Simulation summary

MoPd2Au2 (P-3m1) by GW (G₀W₀@PBEsol) => calculated band gap 0.0 eV
1T-PtS2 (P-3m1) by rev-vdW-DF2 => calculated band gap 0.2 eV; vs experiment: band gap = 0.95 eV (layer-type structure)
MoRu5Al4 (P4/mmm) by hybrid DFT (HSE06) => calculated band gap 0.0 eV
CsBi2F7 (Cmmm, no. 65), under 2.5 GPa by hybrid DFT (HSE06) => calculated band gap 4.9 eV
Cr7Ge (Pm-3, no. 200), +1% (001) biaxial strain by optB86b-vdW => calculated band gap 0.0 eV
TiAgZn (P-6m2, no. 187) by r2SCAN-L => calculated band gap 0.0 eV
VCrSe4 (P2/m, no. 10) by hybrid DFT (HSE06) => calculated band gap 0.0 eV
HfSnPtS6 (P3m1) by optB88-vdW => calculated band gap 0.6 eV